Calculated properties

CuAl2-type iron digermanide was studied in hybrid DFT (HSE06), where its net spin moment equals 0.69 μB per atom.
Within HLE16, Sr2CoN2O8 [C2/m] (at 8 GPa) is found to have a net spin moment of 0.23 μB per atom.
FeAg3C6N6 [P-31m] was studied in DFT-PBEsol, where its net spin moment equals 0.06 μB per atom.
Mo2FePt9 [P4/mmm] was studied in DFT-PBEsol (remark: doubtful), where its net spin moment equals 0.16 μB per atom.
Within r2SCAN+rVV10, Co5Fe [Cmmm] is found to have a net spin moment of 1.97 μB per atom.
Within hybrid DFT (HSE06), Co2PtPd [P4/mmm] (+0.5% [001] uniaxial strain) is found to have a net spin moment of 1.23 μB per atom.
Within r2SCAN-L, Pd2Pt3Ni2 [I4mm] is found to have a net spin moment of 0.33 μB per atom.
Within PBEsol+SOC, Fe2Pd8Ga [C2/m] is found to have a net spin moment of 0.71 μB per atom.
Within DFT (LDA), VSnS3Se [Pm] (lattice fixed to that of TaSnS3Se) is found to have a net spin moment of 0.11 μB per atom.
TaNi7 [I4/mmm] (lattice fixed to that of TaPd7) was studied in DFT (r2SCAN), where its net spin moment equals 0.34 μB per atom.
BaFeTeO6 [P312] was studied in rSCAN, where its net spin moment equals 0.22 μB per atom.
Within DFT-PBEsol, KGdTe2 [R-3m] (+0.5% uniaxial strain along [1-100]) is found to have a net spin moment of 1.75 μB per atom.
CrPt4Ni3 [I4/mmm] was studied in DFT (LDA), where its net spin moment equals 0.37 μB per atom.
PbFe4As10O22 [P-1] was studied in r2SCAN+rVV10 (remark: not the ground state), where its net spin moment equals 0.54 μB per atom.
Mn6NiBi2 [P-62m] (-1% biaxial strain in the (10-10) plane) was studied in HSE03 (remark: doubtful), where its net spin moment equals 0.05 μB per atom.
Within MS1, NaNdO2 [R-3m] (at a pressure of 9 GPa) is found to have a net spin moment of 0.75 μB per atom.
Within DFT-PBEsol, Tl2TiFCl4 [P4/mmm] is found to have a net spin moment of 0.12 μB per atom.
Within revTPSS, NbV2Sn6 [C222] is found to have a net spin moment of 0.28 μB per atom.
PtNi15 [P-6m2] was studied in DFT (LDA), where its net spin moment equals 0.54 μB per atom.
Within hybrid DFT (HSE06), VPd3 [P63/mmc] (+1.5% biaxial strain in the (0001) plane, other dimensions held) is found to have a net spin moment of 0.51 μB per atom.
Within DFT (r2SCAN), Mo6MnFeAl4C4 [Cm] (+0.8% uniaxial strain along [010]) is found to have a net spin moment of 0.18 μB per atom.
CoPd4In5 [P4/mmm] was studied in DFT (LDA), where its net spin moment equals 0.05 μB per atom.
FePd3B4 [Pmm2] was studied in DFT-PBEsol, where its net spin moment equals 0.15 μB per atom.
CMn2 [C2/m] (moments aligned ↑↑↓↓) was studied in MGGAC, where its net spin moment equals 0.00 μB per atom.